Calculated properties

## the reactant complex of the gas-phase protolysis In(CH3)3 + N2H4 → In(NH2NH)(CH3)2 + CH4, singlet
PW6B95-D3(BJ)//ωB97X-D3(BJ) results
remark: not checked against measurements
enthalpy at 298 K with respect to the infinitely separated reactants: -59.6 kJ/mol

## entrance-channel complex of the gas-phase Al(CH₃)₂Cl + Al(C₂H₅)₃ → Al(C₂H₅)(CH₃)₂ + Al(C₂H₅)₂Cl exchange reaction, S = 0
ωB97M-V//ωB97X-D3(BJ) results
remark: not checked against measurements
enthalpy at 298 K with respect to the infinitely separated reactants: -89.1 kJ/mol